When the reaction SiH3CH3(g) → SiH2CH3* + H* (dissociative adsorption; SiH2CH3 goes to the Ga atom and H to the Ge atom) at the two atoms of one dimer (bare Ge and bare Ga) on clean Ge(001)-(2×1) surface (in-plane supercell area 2.56 nm²) is calculated with r²SCAN+rVV10, the d(Si–Ga) at the TS (bond formed) is 3.13 angstrom, the d(H–Ge) at the TS (bond formed) is 1.61 angstrom, the transition-state interatomic distance of the Si–H bond broken in the reaction is 1.85 angstrom and the lower bound on the imaginary frequency of the transition state is 219 cm^-1.